the reaction Al(CH3)2Cl* → Al(CH3)Cl* + CH3* on Al-terminated Al3Ta(110) precovered with 8.6 CH3 per nm², 1.4 nm² cell | harmonic transition-state theory on optB88-vdW//rev-vdW-DF2 (remark: the same calculation in rev-vdW-DF2 missed its lab check on clean surfaces' barriers; the layer has a lower arrangement that the search missed; the layer rearranges into a higher form than its reference, and a lower one may exist; may be too fast, as any rise to the separated fragments isn't counted) | log10(kf/s⁻¹) at 200 °C: -25.4 | log10(kf/s⁻¹) at 300 °C: -19.4 | log10(kf/s⁻¹) at 400 °C: -15.1 | log10(sr) at 300 °C, with sr the reactive sticking coefficient without blocking by the layer: -30.9
ALD surface step RhF₆* + Al* → RhF₅* + AlF* on Rh(111) with 11.9 nm⁻² of preadsorbed Al, 1.01 nm² of surface per periodic cell | harmonic transition-state theory on optB88-vdW//rev-vdW-DF2 (remark: the same calculation in rev-vdW-DF2 missed its lab check on clean surfaces' barriers; it may split as it lands; the surface itself rearranges; the layer rearranges into a higher form than its reference, and a lower one may exist; the search may have missed a lower arrangement of the layer; the saddle is mainly another motion than the bond's breaking; may be too fast, as any rise to the separated fragments isn't counted; further bonds break past the saddle) | log10 of the forward rate constant in s⁻¹ at 200 °C, per site at unit coverages: 9.1 | log10 of the forward rate constant in s⁻¹ at 300 °C, per site at unit coverages: 9.7 | log10 of the forward rate constant in s⁻¹ at 400 °C, per site at unit coverages: 10.1
the reaction CH2OH* → CHOH* + H* on Al-terminated D023-ZrAl3(110) | harmonic transition-state theory on rev-vdW-DF2 (remark: this method missed its lab check on barriers) | log10(kf/s⁻¹) at 200 °C: -0.8 | log10(kf/s⁻¹) at 300 °C: 1.5 | log10(kf/s⁻¹) at 400 °C: 3.2 | log10 of the reverse reaction rate per site in s⁻¹ at unit coverages and 300 °C: 6.4
H₂O₂(ads) → OOH(ads) + H(ads) on Ir(111) with 1.9 nm⁻² of preadsorbed hexafluoroacetylacetonate, 1.61 nm² cell, hfac: hexafluoroacetylacetonate | harmonic transition-state theory on r²SCAN+rVV10//rev-vdW-DF2 (remark: the same calculation in rev-vdW-DF2 missed its lab check on clean surfaces' barriers; an adsorbed state may be short-lived; the barrier may be far too high, as the path may not begin at the reactant's lowest pose; only an estimate, as no saddle converged; may be too fast, as any rise to the separated fragments isn't counted; a reactant or product has no intact minimum; further bonds break past the saddle) | log10(kf/s⁻¹) at 200 °C: 6.5 | log10(kf/s⁻¹) at 300 °C: 7.6 | log10(kf/s⁻¹) at 400 °C: 8.4
CH₃CH₂OH* → CH₃CHOH* + H* on Ru(0001) at a p-cymene precoverage of 0.6 nm⁻², 1.59 nm² cell, cymene: p-cymene | harmonic transition-state theory on optB88-vdW//rev-vdW-DF2 (remark: the same calculation in rev-vdW-DF2 missed its lab check on clean surfaces' barriers) | log10(kf/s⁻¹) at 200 °C: 5.7 | log10(kf/s⁻¹) at 300 °C: 6.9 | log10(kf/s⁻¹) at 400 °C: 7.7 | log10 of the reverse reaction rate per site in s⁻¹ at unit coverages and 300 °C: 5.9
HCO* → CO* + H* on Hf/N-terminated HfN(100) | harmonic transition-state theory on RPBE//rev-vdW-DF2 (remark: no saddle was found on the path) | log10(kf/s⁻¹) at 200 °C: 8.1 | log10(kf/s⁻¹) at 300 °C: 9.3 | log10(kf/s⁻¹) at 400 °C: 10.1 | log10 of the reverse reaction rate per site in s⁻¹ at unit coverages and 300 °C: 7.7
reaction PtCl2(CO)2* → PtCl2(CO)* + CO* on Si-terminated PtSi(011) (axes b < a < c) precovered with 15.8 Si per nm², 1.58 nm² of surface per periodic cell | harmonic transition-state theory on RPBE//rev-vdW-DF2 (remark: the surface itself rearranges; an adsorbed state may be short-lived; the search may have missed a lower arrangement of the layer; only an estimate, as no saddle converged; may be too fast, as any rise to the separated fragments isn't counted) | log10(kf/s⁻¹) at 200 °C: 10.7 | log10(kf/s⁻¹) at 300 °C: 11.4 | log10(kf/s⁻¹) at 400 °C: 11.8
elementary step SiH₂OC(CH₃)(CHC(CH₃)(O))(ads) → acac(ads) + SiH₂(ads) on the Pt(111) surface, acac: acetylacetonate | harmonic transition-state theory on RPBE//rev-vdW-DF2 | log10(kf/s⁻¹) at 200 °C: 10.0 | log10(kf/s⁻¹) at 300 °C: 10.7 | log10(kf/s⁻¹) at 400 °C: 11.2 | log10 of the reverse reaction rate per site in s⁻¹ at unit coverages and 300 °C: 13.1
the reaction AlH(CH3)2Cl* → Al(CH3)2Cl* + H* on Al-terminated Ni2Al3(10-11) | harmonic transition-state theory on optB88-vdW//rev-vdW-DF2 (remark: the same calculation in rev-vdW-DF2 missed its lab check on barriers) | log10(kf/s⁻¹) at 200 °C: 8.8 | log10(kf/s⁻¹) at 300 °C: 9.5 | log10(kf/s⁻¹) at 400 °C: 10.0 | log10 of the reverse reaction rate per site in s⁻¹ at unit coverages and 300 °C: 9.8
dissociation of adsorbed CH₃C(C)NCCHN into adsorbed CH₃C(C)NC and HCN on the Al/Co-terminated CoAl(110) surface bearing 2.2 I atoms per nm², 0.91 nm² of surface per periodic cell | harmonic transition-state theory on optB88-vdW//rev-vdW-DF2 (remark: the same calculation in rev-vdW-DF2 missed its lab check on clean surfaces' barriers; the barrier may be too high, as the path starts above the reactants' lowest state; the program warned about an electronic state) | log10(kf/s⁻¹) at 200 °C: -0.7 | log10(kf/s⁻¹) at 300 °C: 1.9 | log10(kf/s⁻¹) at 400 °C: 3.8 | log10 of the reverse reaction rate per site in s⁻¹ at unit coverages and 300 °C: -3.6
bond cleavage in Ta(NH)I₃* yielding TaNI₃* + H* on ε-TaN(101̄1) terminated by N atoms | harmonic transition-state theory on RPBE//rev-vdW-DF2 (remark: a pose with a barely broken bond is lower; further bonds break past the saddle) | log10(kf/s⁻¹) at 200 °C: 1.6 | log10(kf/s⁻¹) at 300 °C: 3.6 | log10(kf/s⁻¹) at 400 °C: 5.0
surface reaction Si₂H₆(ads) → 2 SiH₃(ads) on Mo(110) with 2.3 preadsorbed Cp ligands per nm², 1.75 nm² of surface per periodic cell | harmonic transition-state theory on optB88-vdW//rev-vdW-DF2 (remark: the same calculation in rev-vdW-DF2 missed its lab check on clean surfaces' barriers; an adsorbed state may be short-lived; it may split as it lands; the path may rise further; only an estimate, as no saddle converged) | log10(kf/s⁻¹) at 200 °C: 11.9 | log10(kf/s⁻¹) at 300 °C: 11.9 | log10(kf/s⁻¹) at 400 °C: 11.9